Computed values

LDA gives GaAlP2 [P-4m2] (-2.4% biaxial strain in the (100) plane) a hole effective mass (harmonic mean over directions) of 0.279 m_0.

SCAN predicts that NaTlZn2F6 [Pmm2] (remark: doubtful) has a hole effective mass (harmonic mean over directions) of 1.579 m_0.

AM05 predicts that InGaAlN3 [P3m1] has a hole effective mass (harmonic mean over directions) of 0.517 m_0.

r²SCAN predicts that ZrSiO4 [P21/c] (remark: doubtful) has a hole effective mass (harmonic mean over directions) of 2.257 m_0.

rev-vdW-DF2 gives PbSn3O4 [Cm] a hole effective mass (harmonic mean over directions) of 1.107 m_0.

r²SCAN gives NaLiH2 [P4/mmm] (+2% biaxial (001) strain at constant perpendicular cell length) a hole effective mass (harmonic mean over directions) of 0.766 m_0.

revTPSS gives cubic SrSnO3 [Pm-3m] (remark: doubtful) a hole effective mass (harmonic mean over directions) of 0.996 m_0.

r²SCAN+rVV10 gives CsFeS2 [Immm] (uniaxially strained by +1.5% along [010]) (remark: doubtful) a hole effective mass (harmonic mean over directions) of 1.444 m_0.

GLLB-SC gives Ta3VO10 [Pm] (at 10 GPa) a hole effective mass (harmonic mean over directions) of 2.679 m_0.

GGA-PBEsol predicts that LuVS4 [I41/amd] has a hole effective mass (harmonic mean over directions) of 0.999 m_0.

r²SCAN gives HgZn4Se4Te [Imm2] (-1.2% biaxial strain parallel to (001)) a hole effective mass (harmonic mean over directions) of 0.212 m_0.

GGA-PBEsol gives Ag3PS4 [I-42m] (remark: doubtful) a hole effective mass (harmonic mean over directions) of 0.765 m_0.

GGA-PBEsol gives InAl4P2As3 [R3m] (uniaxially strained by +2% along [0001], zero transverse strain) a hole effective mass (harmonic mean over directions) of 0.239 m_0, a strain energy per atom of 3.960 meV per atom and an applied uniaxial stress (σ > 0 for tension) of 2.772 GPa.

r²SCAN gives CsCl-type TlBr [Pm-3m] a hole effective mass (harmonic mean over directions) of 0.406 m_0. Experimentally, it has a hole mass of 0.7 m_e (cubic, polaron).

GGA-PBEsol gives Cd3Zn4S4Se3 [R3m] a hole effective mass (harmonic mean over directions) of 0.380 m_0.

PBE+D3(BJ) predicts that CsIF2 [R-3m] has a hole effective mass (harmonic mean over directions) of 2.111 m_0.

r²SCAN gives an ultrathin sheet of Pb2SSe (remark: doubtful) a hole effective mass (harmonic mean over directions) of 0.141 m_0.

r²SCAN predicts that Cd5ZnS5Se [P2] (uniaxially strained by +3% along [001], zero transverse strain) has a hole effective mass (harmonic mean over directions) of 0.396 m_0, a strain energy per atom of 4.799 meV per atom and an applied uniaxial stress (σ > 0 for tension) of 2.337 GPa.

PBE+U predicts that Li6ZnS4 [P63mc] has a hole effective mass (harmonic mean over directions) of 0.728 m_0.

WC gives Cu2InGaO4 [P-3m1] (remark: doubtful) a hole effective mass (harmonic mean over directions) of 2.957 m_0.

r²SCAN predicts that LaBi2FeO6 [R3] (remark: doubtful) has a hole effective mass (harmonic mean over directions) of 2.024 m_0.

GGA-PBE gives TiSiC2 [Cm] (at 2 GPa) a hole effective mass (harmonic mean over directions) of 0.846 m_0.

LDA gives YGe2SbSe5 [P3m1] a hole effective mass (harmonic mean over directions) of 0.812 m_0.

r²SCAN predicts that InGaN2 [Cm] has a hole effective mass (harmonic mean over directions) of 0.265 m_0.

PBEsol+D3 predicts that β-InSe [P63/mmc] has a hole effective mass (harmonic mean over directions) of 0.095 m_0, a modulus of rigidity (Hill average) of 15.41 GPa, a Hill Young's modulus EH of 39.93 GPa, a C11 of 66.14 GPa and a C12 of 24.40 GPa. When InSe (γ, R3m) is measured, the hole mass is 0.73 m_e (in the basal plane, photoluminescence).

LDA gives Ga3AlSb4 [R3m] (remark: doubtful: the gap is so narrow that the bands may be inverted) a hole effective mass (harmonic mean over directions) of 0.048 m_0.

rSCAN gives KI [Pm-3m] a hole effective mass (harmonic mean over directions) of 0.836 m_0.

LAK predicts that Hf2GeSiO8 [I-4m2] has a hole effective mass (harmonic mean over directions) of 2.635 m_0.

r²SCAN gives Zr3Ge3N8 [C2] (-1% biaxial strain parallel to (100)) a hole effective mass (harmonic mean over directions) of 1.064 m_0, a strain energy per atom of 1.469 meV per atom and a mean in-plane stress (negative in compression) of -1.752 GPa.

r²SCAN predicts that Pb3HfTi2O9 [Pmm2] (remark: doubtful) has a hole effective mass (harmonic mean over directions) of 0.534 m_0.

WC gives Sr2TiSnO6 [I4/m] (remark: doubtful) a hole effective mass (harmonic mean over directions) of 1.778 m_0.

GGA-PBEsol gives BaSnN2C2S2Cl2 [Pm] (-1.6% biaxial strain parallel to (001)) (remark: doubtful) a hole effective mass (harmonic mean over directions) of 0.894 m_0.